DFT results

Within transition-state theory on rev-vdW-DF2//r2SCAN+rVV10 (no better than guessing on published processes), the initial uptake of bis(tert-butylimido)bis(dimethylamido)molybdenum with no inhibitor on bare Cu(111) versus amorphous SiO2 with 4.1 OH per nm² (precursor at 10 Pa) (remark: this method missed its lab check on sticking probabilities; first steps on ideal surfaces, not a film's selectivity; one patch of a glass that a learned potential made; the limits are for a further step that takes 1 s or no time; the slab has a lower form; this approach missed its lab check on selectivity; uptake on SiO2 may be too high) is found to have a lower limit of log10 of the uptake-rate ratio Cu(111)/SiO2 at 250 °C of -6.1, a lower limit of log10 of the uptake-rate ratio Cu(111)/SiO2 at 350 °C of -7.3, an upper bound of log_10(r_Cu(111)/r_SiO2), r = uptake rate, at 250 °C of -4.9 and an upper bound of log_10(r_Cu(111)/r_SiO2), r = uptake rate, at 350 °C of -5.6.